SiO2(101) surface (α-cristobalite) bearing 4.9 OH/nm² as single silanols, reaction O-AlMe2* + O3 → O-AlMe(OOOMe)* (oxidant's insertion; following O-H* + AlMe3 → O-AlMe2* + CH4; the grafted Al is bonded to one O and one OH of the surface), slab model with a 1.63 nm² lateral cell | transition-state theory on RPBE//r2SCAN+rVV10 (remark: not checked against measurements; a barrierless path may exist; a lower path may exist; one determinant describes ozone poorly; the surface has already gained unpaired spins) | log10 of the rate constant in s⁻¹ from the adsorbed state at 100 °C 10.3 | log10 of the rate constant in s⁻¹ from the adsorbed state at 200 °C 10.7 | log10 of the rate constant in s⁻¹ from the adsorbed state at 300 °C 10.9 | log10 of the rate constant in s⁻¹ from the adsorbed state at 400 °C 11.0